Formula; Symmetry; Theory; Elastic tensor component C11 [GPa]; Elastic tensor component C12 [GPa]; Elastic tensor component C44 [GPa]
Cu2GaZn; Fm-3m; DFT-r2SCAN; 145; 127; 94.6